DFT results

r2SCAN gives K3Rb3H4F2 (C2) a mean distance between the rubidium site and the 6 closest atoms of 2.891 Å.

PBEsol predicts that RbLiTeBr4Cl2 (No. 5) has a mean distance between the rubidium site and the 6 closest atoms of 3.369 Å.